Computed values

| compound | symmetry | case | theory | average volume per atom [Å3/atom] |
|---|---|---|---|---|
| magnesium lead tin telluride (MgPbSnTe3) | P3m1 | under uniaxial strain of +1.5% in the [0001] direction | PET-OMat-S (machine-learned potential) | 31.9 |